First-principles data

Formula & System & Method & Remark & Segregation energy from a substitutional site in bulk CoSi (negative if bound) [eV] \\
\hline
Cl substituting for Co at the coincidence interface of B20 CoSi(001) with bcc Ta(110) & substituting on the most open Co site, one solute atom per 1.15 nm², matched at 6:15 surface cells, rotated by 1°, Ta strained by 2.7% and -3.2% & r2SCAN & not checked against measurements; an idealized interface, with no sites tried inside the Ta; r2SCAN probably overstates its magnetism; the host has moments that may be an artifact; the interface was relaxed in a higher electronic state; the solute relaxes over 1 Å off that site & -3.90 \\